{"compound": "Zn2SnO4 (P4122) with In on 3.12% of the Zn sites (7.7×10²⁰ cm⁻³)", "system": "periodic array of neutral dopants, site beside 6 O, at the undoped r2SCAN lattice, site symmetry 2, no spin-orbit coupling", "method": "TASK on r2SCAN geometries", "remark": "not checked against measurements; another form is close in energy, and other methods may prefer it", "electron–dopant scattering potential (rms matrix element × cell volume) for states 0.63 Å⁻¹ apart and 1.11 eV from the band edge [eV Å³]": 75}
{"compound": "Sc-doped InGaZnO₄ (R3m, 11.1% of Zn sites substituted, 1.4×10²¹ cm⁻³)", "system": "crystalline, Ga and Zn in distinct layers, ordered neutral dopants, lattice constants fixed at pristine r2SCAN values, SOC neglected", "method": "TASK on r2SCAN geometries", "remark": "not checked against measurements", "electron–dopant scattering potential (rms matrix element × cell volume) for states 0.73 Å⁻¹ apart and 1.51 eV from the band edge [eV Å³]": 18}
{"compound": "diamond (Fd-3m) with Bi on 0.781% of the C sites (1.4×10²¹ cm⁻³)", "system": "periodic array of neutral dopants, at the undoped r2SCAN lattice, no spin-orbit coupling", "method": "TASK on r2SCAN geometries", "remark": "not checked against measurements; its carriers are neither clearly free nor bound", "electron–dopant scattering potential (rms matrix element × cell volume) for states 0.88 Å⁻¹ apart and 0.00 eV from the band edge [eV Å³]": 13}
{"compound": "aluminum-doped ZnSe (F-43m) with a dopant concentration of 3.4×10²⁰ atoms/cm³ (1.56% of the zinc replaced)", "system": "non-SOC calculation, ordered array of neutral impurities, host at its undoped r2SCAN lattice constants", "method": "r²SCAN", "remark": "not checked against measurements", "electron–dopant scattering potential (rms matrix element × cell volume) for states 0.48 Å⁻¹ apart and 0.94 eV from the band edge [eV Å³]": 82}
{"compound": "InN:Se (P6₃mc) with [Se] = 8.9×10²⁰ cm⁻³ (2.78% of N sites)", "system": "non-SOC calculation, ordered array of neutral impurities, host at its undoped r2SCAN lattice constants", "method": "HSE06 on r2SCAN geometries", "remark": "not checked against measurements", "electron–dopant scattering potential (rms matrix element × cell volume) for states 0.55 Å⁻¹ apart and 1.44 eV from the band edge [eV Å³]": 40}
{"compound": "P42/mnm phase of SnO₂ in which sulfur substitutes for 1.04% of the oxygen atoms (5.7×10²⁰ dopants per cm³)", "system": "periodic array of neutral dopants, undoped r2SCAN lattice, site symmetry m, no SOC", "method": "r²SCAN", "remark": "not checked against measurements; another form is close in energy, and other methods may prefer it", "electron–dopant scattering potential (rms matrix element × cell volume) for states 0.57 Å⁻¹ apart and 1.07 eV from the band edge [eV Å³]": 28}
{"compound": "β-Ga2O3 (C2/m) with V on 8.33% of the Ga sites (3.2×10²¹ cm⁻³)", "system": "periodic array of neutral dopants, site beside 6 O, at the undoped r2SCAN lattice, no spin-orbit coupling", "method": "TASK on r2SCAN geometries", "remark": "not checked against measurements", "electron–dopant scattering potential (rms matrix element × cell volume) for states 0.87 Å⁻¹ apart and 1.74 eV from the band edge [eV Å³]": 28}
{"compound": "Te-doped InGaZnO₄ (R3m, 11.1% of In sites substituted, 1.4×10²¹ cm⁻³)", "system": "ordered uncharged dopants of point symmetry m, crystal with separate gallium and zinc layers, r2SCAN-optimized lattice of the undoped material, spin-orbit effects ignored", "method": "TASK on r2SCAN geometries", "remark": "not checked against measurements; another form is close in energy, and other methods may prefer it", "electron–dopant scattering potential (rms matrix element × cell volume) for states 0.73 Å⁻¹ apart and 1.51 eV from the band edge [eV Å³]": 100}